Computed values

Ni$_{5}$Al$_{3}$ in Cmmm, no. 65 (with b the longer of the a and b axes) was studied in RPBE + Boltzmann transport (remark: the same calculation in r2SCAN missed its lab check), where its ρ$_{ph}$ along the a axis at 373 K equals 17.3 μΩ-cm, its ρ$_{ph}$ along the b axis at 373 K equals 26.4 μΩ-cm, its electrical resistivity due to phonon scattering at 373 K, current along c equals 16.6 μΩ-cm and its direction-averaged phonon-limited resistivity at 373 K equals 19.2 μΩ-cm.